Simulation summary

Q: What does PBEsol on HSE06 geometries give for a P-on-Si substitution in zircon-type hafnium silicate (charge -2, spin 1/2, about C1 symmetry, nucleus: Si with 4 O at 1.66 to 1.75 Å and 1 P at 2.44 Å, 2.44 Å from the atom with the most spin) (remark: this charge is never the stable one)?
A: The net spin on the atom (in its Voronoi cell) is 0.039 electrons.

Task: estimate the DD-PBE0 on HSE06 geometries result for an interstitial Fe atom in corundum (alumina) (charge +3, spin 1/2, about Ci symmetry, nucleus: Al with 6 O at 1.80 to 2.10 Å, 2.85 Å from the atom with the most spin, mean of 2 alike, the lower in isotropic coupling's size of 2 such) (remark: the isotropic part lacks core polarization).
Answer: isotropic ²⁷Al hyperfine coupling a 2.94 MHz and axial ²⁷Al hyperfine coupling b (A∥ = a + 2b) 1.02 MHz

Task: estimate the HSE06+D3(BJ)//r²SCAN+rVV10 result for a 2-atom Ti cluster on the bare GaAs(110) surface (lowest-energy configuration found, surface reaction allowed) (remark: the same calculation in r2SCAN+rVV10 missed its lab check; it reacts with the surface, and a lower structure may well be missing).
Answer: binding energy per atom against isolated adatoms (positive if bound) 0.26 eV and binding energy per atom against free atoms (positive if bound) 3.88 eV

Q: What does rev-vdW-DF2//r²SCAN+rVV10 give for the reaction [C4H3S]* + Ru(tmm)(CO)3 → [C4H3S]Ru(tmm)(CO)2* + CO (Ru(tmm)(CO)3 = tricarbonyl(trimethylenemethane)ruthenium) at a full inhibitor layer of thiophene (bound by thiophene → C4H3S* + ½ H2; 3.9 per nm²), less one molecule per cell, on clean TiN(100) (A = 1.78 nm² per cell) (remark: not checked against measurements; other bonds change too)?
A: The reaction energy (from the separated reactants to the adsorbed products) is 0.31 eV and the reaction energy (from the separated reactants to the separated products) is 0.65 eV.

Task: estimate the ωB97X-D3(BJ) result for gaseous SiF2(OiPr) (name: difluoro(isopropoxo)silicon).
Answer: Hirshfeld spin population on the isopropoxo ligand 0.11

Task: estimate the HSE06 (partly with r²SCAN force constants) + T-matrix and Boltzmann transport result for a Cu-on-Al substitution in cubic aluminum antimonide (AlSb) (space group F-43m, No. 216) (defect charge -2, concentration 1e20 cm⁻³, carrier-phonon scattering not included) (remark: the same calculation in r2SCAN missed its lab check on dopants that give free carriers; the defect's scattering is probably a little low).
Answer: lattice thermal conductivity at 300 K (with only the defect's force-constant change) 43.7 W/(m K)

Task: estimate the PBEsol ΔSCF on r²SCAN+rVV10 geometries result for a Cl atom (bonded to Si of the surface) of reacted TaCl5 (split into Cl4Ta (on Si) and Cl (on Si)) on p(2×2) asymmetric-dimer reconstruction of clean Si(100) (adsorbate coverage of 0.85 per nm²) (remark: its lab check passed, but had no case like this; other products may be lower).
Answer: core-level Cl 2p3/2 binding energy (from the vacuum level of the adsorbate-free surface, calibrated to one measured line) 203.91 eV

Q: What does r²SCAN give for monoclinic hafnium oxide (HfO2) (space group P21/c, No. 14) (baddeleyite-type, a < b < c setting, β = 100°, hydrostatic tensile loading) (remark: not checked against measurements; the functionals may not fail in the same way; the crystal gives way abruptly)?
A: The ideal hydrostatic tensile strength (first peak of the true stress) is 14.6 GPa and the engineering mean linear strain at the peak stress is 3 %.